{"formula": "reactant complex (RC) for the ligand-exchange reaction MoOF₄ + AlCl₃ → MoOClF₃ + AlCl₂F in the gas phase", "case": "S = 0", "xc": "PW6B95-D3(BJ)//ωB97X-D3(BJ)", "remark": "not checked against measurements", "ΔH_298 with respect to the isolated reactants [kJ/mol]": -57.1}